compound  symmetry  system  theory  remark  result
Mn7Cr  I4/mmm  -  r²SCAN  doubtful  volume 13 Å^3/atom
LaZnGa  #194  -  PBEsol  -  ΔE_f -0.5 eV atom⁻¹
Au2ZnIn3  Pn-3m  -  MACE-MPA-0 (machine-learned potential)  -  polycrystalline P-wave velocity 2.829 km/s; S-wave velocity of the polycrystalline material 1.246 km/s; Debye temperature from elastic constants 146.0 K
CH₃Br  #14  constrained to the CH₃Cl lattice  HSEsol  -  calculated energy gap 5.7 eV
Y₂Ga₂Ge₂N  #139  under 5 GPa  r²SCAN  -  cell parameter a 4.188 Å; lattice parameter c 14.23 Å; density 6.340 g cm⁻³; average nearest-neighbor distance 2.351 Å; min. Y–1NN distance 2.284 Å; largest Y–ligand distance in the first coordination shell 2.284 Å
ordered Mo₁.₅W₁.₅Sn  #148  -  HSE06  -  calculated energy gap 0.0 eV
C₄H₂N₄S₄  #15  under 1.5 GPa  HSE06+D3  -  largest H–ligand distance in the first coordination shell 1.082 Å; relative volume variation -10.60 %
C6H5FN2  P-1  -  HSE06+D3(BJ)  -  conduction-band effective mass 4.87 m0